DFT results

H/Si(111) surface, H-covered everywhere but the reaction site, reaction Ge2H6(g) → Ge2H5* + H* (dissociative adsorption) at two neighbouring top atoms (bare Si and bare Si), lateral cell area of 1.15 nm²; transition-state theory on HSE06-D3(BJ)//r²SCAN+rVV10 (remark: r2SCAN+rVV10 missed its lab check on barriers); decadic logarithm of the rate per available site in 1/s, from the gas phase over the barrier, at 1 Torr and 400 °C 4.3; decadic logarithm of the rate per available site in 1/s, from the gas phase over the barrier, at 1 Torr and 600 °C 3.7; decadic logarithm of the rate per available site in 1/s, from the gas phase over the barrier, at 1 Torr and 800 °C 3.4; decadic logarithm of the rate per available site in 1/s, from the gas phase over the barrier, at 1 Torr and 1000 °C 3.2; log10(k/s⁻¹) from the adsorbed state at 400 °C 11.4; log10(k/s⁻¹) from the adsorbed state at 600 °C 11.6
α-cristobalite SiO₂(101) surface with a single-silanol density of 4.9 nm⁻², reaction O-Hf(OiPr)3* + H2O → O-Hf(OH)(OiPr)2* + iPrOH (co-reactant's ligand exchange; following O-H* + Hf(OiPr)4 → O-Hf(OiPr)3* + iPrOH; the grafted Hf is bonded to one O and one OH of the surface), lateral cell area of 1.63 nm²; transition-state theory on ωB97M-V//r²SCAN+rVV10 (remark: r2SCAN+rVV10 missed its lab check on barriers; the products lie above the transition state; the reference surface relaxed to a lower form); decadic logarithm of the rate per available site in 1/s, from the gas phase over the barrier, at 1 Torr and 400 °C 4.8; log10(k/s⁻¹) from the adsorbed state at 100 °C 7.0; log10(k/s⁻¹) from the adsorbed state at 200 °C 8.2; log10(k/s⁻¹) from the adsorbed state at 300 °C 8.9; log10(k/s⁻¹) from the adsorbed state at 400 °C 9.5